Simulation summary

We ran r2SCAN+rVV10 on a 3-atom tin nucleus on the surface of monolayer WSe2 (most stable configuration found, no reaction with the surface) (remark: this method missed its lab check) and found that its energy per atom to break the cluster up completely into isolated adatoms on the surface is 1.19 eV, its adatom detachment energy (one atom, final state an isolated adatom) is 1.92 eV and its Eb/n relative to isolated gas-phase atoms (positive = bound) is 2.17 eV.
When In_3 cluster on the clean α-Al2O3(0001) surface (most stable configuration found, no reaction with the surface) is calculated with r2SCAN+rVV10 (remark: this method missed its lab check; the flat form isn't level), the energy per atom to break the cluster up completely into isolated adatoms on the surface is 0.27 eV, the adatom detachment energy (one atom, final state an isolated adatom) is 0.24 eV and the Eb/n relative to isolated gas-phase atoms (positive = bound) is 2.06 eV.
We ran PBEsol on a 3-atom Rh cluster on W(110) (lowest form found, unreacted with the surface) (remark: the same calculation in r2SCAN+rVV10 missed its lab check) and found that its energy per atom to break the cluster up completely into isolated adatoms on the surface is 0.12 eV, its adatom detachment energy (one atom, final state an isolated adatom) is 0.27 eV, its energy per atom above the bulk-metal reference is -0.53 eV and its Eb/n relative to isolated gas-phase atoms (positive = bound) is 7.20 eV.
We ran r2SCAN+rVV10 on Rh2 cluster adsorbed on clean TaC(100) (most stable configuration found, no reaction with the surface) (remark: this method missed its lab check) and found that its energy per atom to break the cluster up completely into isolated adatoms on the surface is 0.31 eV, its adatom detachment energy (one atom, final state an isolated adatom) is 0.63 eV, its energy per atom above the bulk-metal reference is 0.75 eV and its Eb/n relative to isolated gas-phase atoms (positive = bound) is 5.04 eV.
When Pd4 cluster adsorbed on clean TiN(100) (most stable configuration found, no reaction with the surface) is calculated with RPBE (remark: the same calculation in r2SCAN+rVV10 missed its lab check), the energy per atom to break the cluster up completely into isolated adatoms on the surface is 0.55 eV, the adatom detachment energy (one atom, final state an isolated adatom) is 1.08 eV, the Eb/n relative to isolated gas-phase atoms (positive = bound) is 2.40 eV and the E_frag (2 + 2 atoms, fragments adsorbed) is 1.23 eV.
When Cu5 cluster adsorbed on Si(111) with 1 ML H (H to top Si atom ratio of 1:1) (most stable configuration found, no reaction with the surface) is calculated with PBEsol (remark: the same calculation in r2SCAN+rVV10 missed its lab check; an atom lies within the surface; includes the cost of raising sunken adatoms to the surface; a larger cell may hold a lower, longer shape; rests on an intact structure that is metastable against reacting with the surface), the energy per atom to break the cluster up completely into isolated adatoms on the surface is 0.14 eV and the adatom detachment energy (one atom, final state an isolated adatom) is 0.24 eV.
When Pt2 cluster adsorbed on clean ZrN(100) (most stable configuration found, no reaction with the surface) is calculated with RPBE (remark: the same calculation in r2SCAN+rVV10 missed its lab check), the energy per atom to break the cluster up completely into isolated adatoms on the surface is 0.02 eV, the adatom detachment energy (one atom, final state an isolated adatom) is 0.05 eV, the energy per atom above the bulk-metal reference is 0.43 eV and the Eb/n relative to isolated gas-phase atoms (positive = bound) is 4.40 eV.
When a 5-atom W cluster on bare WC(0001), ending in W (most stable configuration found, no reaction with the surface) is calculated with RPBE (remark: the same calculation in r2SCAN+rVV10 missed its lab check), the energy per atom to break the cluster up completely into isolated adatoms on the surface is 0.60 eV, the adatom detachment energy (one atom, final state an isolated adatom) is 0.41 eV, the energy per atom above the bulk-metal reference is 1.40 eV, the Eb/n relative to isolated gas-phase atoms (positive = bound) is 6.26 eV and the E_frag (3 + 2 atoms, fragments adsorbed) is 1.57 eV.
We ran RPBE on Sb_6 on clean β-Mo2N(001) (most stable configuration found, no reaction with the surface) (remark: the same calculation in r2SCAN+rVV10 missed its lab check) and found that its energy per atom to break the cluster up completely into isolated adatoms on the surface is -0.48 eV, its Eb/n relative to isolated gas-phase atoms (positive = bound) is 3.34 eV and its E_frag (3 + 3 atoms, fragments adsorbed) is 0.65 eV.
When a 4-atom palladium nucleus on the surface of monolayer MoS2 (most stable configuration found, no reaction with the surface) is calculated with r2SCAN+rVV10 (remark: this method missed its lab check), the energy per atom to break the cluster up completely into isolated adatoms on the surface is 0.22 eV, the adatom detachment energy (one atom, final state an isolated adatom) is 0.37 eV, the Eb/n relative to isolated gas-phase atoms (positive = bound) is 2.87 eV and the E_frag (2 + 2 atoms, fragments adsorbed) is 0.63 eV.
We ran PBEsol on Al2 cluster adsorbed on the bare theta-TaN(0001) surface with Ta termination (most stable configuration found, no reaction with the surface) (remark: the same calculation in r2SCAN+rVV10 missed its lab check) and found that its energy per atom to break the cluster up completely into isolated adatoms on the surface is 0.16 eV, its adatom detachment energy (one atom, final state an isolated adatom) is 0.33 eV, its energy per atom above the bulk-metal reference is -0.43 eV and its Eb/n relative to isolated gas-phase atoms (positive = bound) is 4.24 eV.
When Ir_2 on Mo(110)-(2×1)-O (0.5 ML, threefold hollow sites) (lowest-energy motif found, surface reactions not excluded) is calculated with RPBE (remark: the same calculation in r2SCAN+rVV10 missed its lab check; it reacts with the surface, and a lower structure may well be missing), the energy per atom to break the cluster up completely into isolated adatoms on the surface is 0.60 eV, the energy per atom above the bulk-metal reference is 0.93 eV and the Eb/n relative to isolated gas-phase atoms (positive = bound) is 5.59 eV.
We ran PBEsol on Cu3 cluster on Ir(111) (most stable configuration found, no reaction with the surface) (remark: the same calculation in r2SCAN+rVV10 missed its lab check) and found that its energy per atom to break the cluster up completely into isolated adatoms on the surface is 0.20 eV, its adatom detachment energy (one atom, final state an isolated adatom) is 0.43 eV, its energy per atom above the bulk-metal reference is 0.29 eV and its Eb/n relative to isolated gas-phase atoms (positive = bound) is 3.79 eV.
We ran HSE06+D3(BJ)//r2SCAN+rVV10 on a 4-atom Ta cluster on bare GaN(10-10) (lowest form found, unreacted with the surface) (remark: the same calculation in r2SCAN+rVV10 missed its lab check; rests on an intact structure that is metastable against reacting with the surface; the flat form isn't level) and found that its energy per atom to break the cluster up completely into isolated adatoms on the surface is 0.47 eV, its Eb/n relative to isolated gas-phase atoms (positive = bound) is 6.37 eV and its E_frag (2 + 2 atoms, fragments adsorbed) is 2.87 eV.
When a 5-atom Rh cluster on α-cristobalite SiO2(101) with 4.9 F per nm² (lowest form found, unreacted with the surface) is calculated with r2SCAN+rVV10 (remark: this method missed its lab check; an atom lies within the surface; rests on an intact structure that is metastable against reacting with the surface), the energy per atom to break the cluster up completely into isolated adatoms on the surface is 2.03 eV and the adatom detachment energy (one atom, final state an isolated adatom) is 3.04 eV.
When a 5-atom Pt cluster on bare β-Si3N4(0001) (lowest form found, unreacted with the surface) is calculated with rev-vdW-DF2 (remark: the same calculation in r2SCAN+rVV10 missed its lab check; the surface is metastable, as it has a lower form), the energy per atom to break the cluster up completely into isolated adatoms on the surface is -0.01 eV, the adatom detachment energy (one atom, final state an isolated adatom) is -0.22 eV, the energy per atom above the bulk-metal reference is 0.38 eV and the E_frag (3 + 2 atoms, fragments adsorbed) is -1.00 eV.
We ran rev-vdW-DF2 on Ti6 cluster adsorbed on clean MgO(100) (most stable configuration found, no reaction with the surface) (remark: the same calculation in r2SCAN+rVV10 missed its lab check) and found that its energy per atom to break the cluster up completely into isolated adatoms on the surface is 1.79 eV, its adatom detachment energy (one atom, final state an isolated adatom) is 2.09 eV, its energy per atom above the bulk-metal reference is 1.81 eV, its Eb/n relative to isolated gas-phase atoms (positive = bound) is 3.57 eV, its E_frag (4 + 2 atoms, fragments adsorbed) is 2.77 eV and its E_frag (3 + 3 atoms, fragments adsorbed) is 3.67 eV.
We ran r2SCAN+rVV10 on Rh3 cluster adsorbed on clean NiAl(110) (most stable configuration found, no reaction with the surface) (remark: this method missed its lab check) and found that its energy per atom to break the cluster up completely into isolated adatoms on the surface is 0.31 eV, its adatom detachment energy (one atom, final state an isolated adatom) is 0.59 eV, its energy per atom above the bulk-metal reference is 0.87 eV and its Eb/n relative to isolated gas-phase atoms (positive = bound) is 4.91 eV.
We ran PBEsol on a 4-atom platinum nucleus on the clean monoclinic HfO2(-111) surface (most stable configuration found, no reaction with the surface) (remark: the same calculation in r2SCAN+rVV10 missed its lab check; rests on an intact structure that is metastable against reacting with the surface; a cluster changed between flat and heaped in this method) and found that its energy per atom to break the cluster up completely into isolated adatoms on the surface is 1.31 eV and its adatom detachment energy (one atom, final state an isolated adatom) is 1.93 eV.
When Rh5 cluster adsorbed on clean AlN(10-10) (most stable configuration found, no reaction with the surface) is calculated with rev-vdW-DF2 (remark: the same calculation in r2SCAN+rVV10 missed its lab check; a larger cell may hold a lower, longer shape), the energy per atom to break the cluster up completely into isolated adatoms on the surface is 0.93 eV, the adatom detachment energy (one atom, final state an isolated adatom) is 1.41 eV, the energy per atom above the bulk-metal reference is 1.51 eV, the Eb/n relative to isolated gas-phase atoms (positive = bound) is 4.61 eV and the E_frag (3 + 2 atoms, fragments adsorbed) is 1.17 eV.
We ran r2SCAN+rVV10 on a 2-atom Mn cluster on monolayer h-BN (lowest form found, unreacted with the surface) (remark: this method missed its lab check) and found that its energy per atom to break the cluster up completely into isolated adatoms on the surface is 0.36 eV, its adatom detachment energy (one atom, final state an isolated adatom) is 0.72 eV and its Eb/n relative to isolated gas-phase atoms (positive = bound) is 0.53 eV.
We ran PBEsol on Pd2 cluster on Ru(0001) (most stable configuration found, no reaction with the surface) (remark: the same calculation in r2SCAN+rVV10 missed its lab check) and found that its energy per atom to break the cluster up completely into isolated adatoms on the surface is 0.13 eV, its adatom detachment energy (one atom, final state an isolated adatom) is 0.25 eV, its energy per atom above the bulk-metal reference is 0.21 eV and its Eb/n relative to isolated gas-phase atoms (positive = bound) is 4.23 eV.
We ran PBEsol on Bi3 cluster on Ta(110) (most stable configuration found, no reaction with the surface) (remark: the same calculation in r2SCAN+rVV10 missed its lab check) and found that its energy per atom to break the cluster up completely into isolated adatoms on the surface is 0.08 eV, its adatom detachment energy (one atom, final state an isolated adatom) is 0.13 eV and its Eb/n relative to isolated gas-phase atoms (positive = bound) is 4.50 eV.
When Cu_6 cluster on the clean α-MoO3(010) surface (most stable configuration found, no reaction with the surface) is calculated with r2SCAN+rVV10 (remark: this method missed its lab check; may include a change of the surface itself; the program warned about an electronic state), the energy per atom to break the cluster up completely into isolated adatoms on the surface is 0.11 eV.
We ran r2SCAN+rVV10 on a 3-atom Mo cluster on bare NiSi(010), in the setting Pnma, whose b is the shortest axis (lowest-energy motif found, surface reactions not excluded) (remark: this method missed its lab check; may include a change of the surface itself; it reacts with the surface, and a lower structure may well be missing; the thin slab distorts; the surface is metastable, as it has a lower form) and found that its energy per atom to break the cluster up completely into isolated adatoms on the surface is 0.33 eV, its energy per atom above the bulk-metal reference is 0.39 eV and its Eb/n relative to isolated gas-phase atoms (positive = bound) is 5.59 eV.
We ran r2SCAN+rVV10 on Pt4 cluster on Cu(100) (most stable configuration found, no reaction with the surface) (remark: this method missed its lab check; a larger cell may hold a lower, longer shape) and found that its energy per atom to break the cluster up completely into isolated adatoms on the surface is 0.28 eV, its adatom detachment energy (one atom, final state an isolated adatom) is 0.17 eV, its energy per atom above the bulk-metal reference is 0.42 eV, its Eb/n relative to isolated gas-phase atoms (positive = bound) is 5.69 eV and its E_frag (2 + 2 atoms, fragments adsorbed) is 0.68 eV.
We ran RPBE on a 3-atom Ru cluster on bare RuO2(110) (lowest form found, unreacted with the surface) (remark: the same calculation in r2SCAN+rVV10 missed its lab check; rests on an intact structure that is metastable against reacting with the surface; the slab's magnetism may be an artefact) and found that its energy per atom to break the cluster up completely into isolated adatoms on the surface is 0.99 eV, its adatom detachment energy (one atom, final state an isolated adatom) is 1.67 eV, its energy per atom above the bulk-metal reference is 1.96 eV and its Eb/n relative to isolated gas-phase atoms (positive = bound) is 4.01 eV.
When a 2-atom copper nucleus on the surface of monolayer MoSe2 (most stable configuration found, no reaction with the surface) is calculated with rev-vdW-DF2 (remark: the same calculation in r2SCAN+rVV10 missed its lab check), the energy per atom to break the cluster up completely into isolated adatoms on the surface is 0.47 eV, the adatom detachment energy (one atom, final state an isolated adatom) is 0.93 eV, the energy per atom above the bulk-metal reference is 1.88 eV and the Eb/n relative to isolated gas-phase atoms (positive = bound) is 1.72 eV.
We ran r2SCAN+rVV10 on a 2-atom Ta cluster on bare TiC(100) (lowest form found, unreacted with the surface) (remark: this method missed its lab check) and found that its energy per atom to break the cluster up completely into isolated adatoms on the surface is 0.29 eV, its adatom detachment energy (one atom, final state an isolated adatom) is 0.57 eV, its energy per atom above the bulk-metal reference is 2.32 eV and its Eb/n relative to isolated gas-phase atoms (positive = bound) is 5.98 eV.
We ran r2SCAN+rVV10 on Cu5 cluster on Ti(0001) (most stable configuration found, no reaction with the surface) (remark: this method missed its lab check; a larger cell may hold a lower, longer shape; the slab's magnetism may be an artefact) and found that its energy per atom to break the cluster up completely into isolated adatoms on the surface is 0.36 eV, its adatom detachment energy (one atom, final state an isolated adatom) is 0.48 eV, its energy per atom above the bulk-metal reference is 0.16 eV, its Eb/n relative to isolated gas-phase atoms (positive = bound) is 3.97 eV and its E_frag (3 + 2 atoms, fragments adsorbed) is 0.45 eV.